At the r²SCAN+rVV10 level, the reaction aniline → NHPh* + H* (by N-H scission, opening one of the surface's Si-O bonds) on NH₂-terminated α-cristobalite SiO₂(101) (4.9 NH₂/nm²) (1.63 nm² cell) (remark: the slab has a lower form; the surface is metastable, as it has a lower form) shows a dTS(H–O) of the bond formed in the reaction of 1.06 Å, a dTS(N–Si) of the bond formed in the reaction of 1.91 Å, a N–H separation at the saddle point for the bond that breaks of 1.48 Å, an O–Si separation at the saddle point for the bond that breaks of 1.94 Å and a TS imaginary frequency (lower bound) of 168 cm⁻¹.
According to r²SCAN+rVV10, the reaction C2H5O* + H2O → EtOH + OH* at a full inhibitor layer of ethanol (bound by EtOH + OH* → C2H5O* + H2O; 5.9 per nm²) on amorphous HfO2 with 6.7 OH per nm² (1.19 nm² cell) (remark: one patch of a glass that a learned potential made; the reference surface relaxed to a lower form) has a dTS(H–O) of the bond formed in the reaction of 1.15 Å, a dTS(O–Hf) of the bond formed in the reaction of 2.22 Å, an O–H separation at the saddle point for the bond that breaks of 1.29 Å, an O–Hf separation at the saddle point for the bond that breaks of 2.21 Å, a TS imaginary frequency (lower bound) of 707 cm⁻¹ and a ΔZPE‡ relative to the separated reactants of 0.00 eV.
According to r²SCAN+rVV10, the reaction C5H9O2* + H2 → tBuCOOH + H* at a full inhibitor layer of pivalic acid (bound by tBuCOOH + OH* → C5H9O2* + H2O; 3.6 per nm²) on amorphous Al₂O₃ surface bearing 7.2 OH groups per nm² (1.11 nm² cell) (remark: one patch of a glass that a learned potential made; the slab has a lower form) has a dTS(H–O) of the bond formed in the reaction of 1.29 Å, a dTS(H–Al) of the bond formed in the reaction of 1.81 Å, a H-H distance at the transition state, for a bond that the reaction breaks of 0.94 Å, an O–Al separation at the saddle point for the bond that breaks of 1.93 Å, a TS imaginary frequency (lower bound) of 411 cm⁻¹ and a ΔZPE‡ relative to the separated reactants of 0.18 eV.
At the r²SCAN+rVV10 level, the reaction O-H* + Ti(OiPr)4 → O-Ti(OiPr)3* + iPrOH (first ligand exchange) on amorphous Ta₂O₅ with 4.7 OH groups per square nanometer (1.27 nm² cell) (remark: one patch of a glass that a learned potential made) shows a transition-state interatomic distance of the H–O bond made in the reaction of 1.24 Å, a transition-state interatomic distance of the Ti–O bond made in the reaction of 2.09 Å, a R(O-H) in the transition-state geometry, bond broken of 1.18 Å, a R(Ti-O) in the transition-state geometry, bond broken of 1.97 Å and a lower limit of the transition-state imaginary frequency of 976 cm⁻¹.